| Formula | Symmetry | expt. | Functional | Result |
|---|---|---|---|---|
| SrCu2Se2 | I4/mmm | - | r2SCAN shifted to the HSE06 gap | real part of the refractive index at 589 nm with the electric field perpendicular to c 3.13; nc(589 nm) 3.70 |
| trigonal Mg₂CoBr₆ | P3̄1m, #162 | - | r2SCAN+U+rVV10 shifted to the HSE06 gap | real part of the refractive index at 589 nm with the electric field perpendicular to c 1.93; nc(589 nm) 1.90 |
| CsInPo2 | I4/mcm | - | r2SCAN+rVV10 shifted to the HSE06 gap | real part of the refractive index at 589 nm with the electric field perpendicular to c 3.51; nc(589 nm) 3.95 |
| triclinic C₁₉H₁₅NO₄ | P1̄, #2 | - | r2SCAN+rVV10 shifted to the HSE06 gap | index of refraction at 589 nm along a principal axis tilted 30° from b 1.57; index of refraction at 589 nm approximately perpendicular to the bc-plane 1.98; refractive index at 589 nm at 29° to the c axis 2.04 |
| triclinic lanthanum titanium oxynitride (LaTiO₂N) | P1, #1 | - | r2SCAN shifted to the HSE06 gap | refractive index at 589 nm approximately along c* 2.86; index of refraction at 589 nm along a principal axis tilted 25° from b 3.13; refractive index at 589 nm for light polarized at 26° to a 3.24 |
| Ra2CoNbO6 | I4/mmm | - | r2SCAN+U shifted to the HSE06 gap | real part of the refractive index at 589 nm with the electric field perpendicular to c 2.39; nc(589 nm) 2.77 |
| monoclinic Ce₂InBr₈ | C2/m, #12 | - | r2SCAN+U shifted to the HSE06 gap | refractive index at 589 nm at 41° to the c axis 1.88; refractive index nb at 589 nm 1.99; refractive index at 589 nm for light polarized at 26° to a 2.19 |
| trigonal KHgCrCl₆ | P3̄1c, #163 | - | r2SCAN+U+rVV10 shifted to the HSE06 gap | real part of the refractive index at 589 nm with the electric field perpendicular to c 1.90; nc(589 nm) 1.83 |
| EuLu2F8 | C2/m | - | r2SCAN shifted to the HSE06 gap | refractive index at 589 nm at 28° to the c axis 1.59; refractive index at 589 nm for light polarized at 16° to a 1.59; refractive index nb at 589 nm 1.60 |
| LiCmTi2O6 | Pmc21 | - | r2SCAN shifted to the HSE06 gap | n (E ∥ a, λ = 589 nm) 2.24; refractive index nb at 589 nm 2.29; nc(589 nm) 2.21 |
| MnBr3 | P-1 | - | r2SCAN+U+rVV10 shifted to the HSE06 gap | refractive index at 589 nm for light polarized at 28° to a 2.66; refractive index at 589 nm at 34° to the c axis 2.42; index of refraction at 589 nm along a principal axis tilted 54° from b 1.94 |
| tetragonal RbPdVS₄ | I4/mcm, #140 | - | r2SCAN+rVV10 shifted to the HSE06 gap | real part of the refractive index at 589 nm with the electric field perpendicular to c 2.29; nc(589 nm) 3.08 |
| ZnC4N6 | Pnma | Zn(N(CN)2)2 (phase not stated): refractive index = 1.445 (single crystal, at 589 nm, least principal value), refractive index = 1.702 (single crystal, at 589 nm, greatest principal value) | r2SCAN+rVV10 shifted to the HSE06 gap | n (E ∥ a, λ = 589 nm) 1.90; refractive index nb at 589 nm 1.87; nc(589 nm) 1.53 |
| CsRbGeO2S | C2/m | - | r2SCAN shifted to the HSE06 gap | refractive index nb at 589 nm 1.72; index of refraction at 589 nm approximately perpendicular to the bc-plane 1.79; refractive index at 589 nm at 5° to the c axis 1.89 |
| orthorhombic Sr₂CeS₄ | Pbam, #55 | - | r2SCAN+rVV10 shifted to the HSE06 gap | n (E ∥ a, λ = 589 nm) 2.49; refractive index nb at 589 nm 2.62; nc(589 nm) 2.60 |
| Li2S5O16 | C2/c | - | r2SCAN shifted to the HSE06 gap | RI (589 nm, ⊥ bc plane) 1.59; refractive index nb at 589 nm 1.60; nc(589 nm) 1.60 |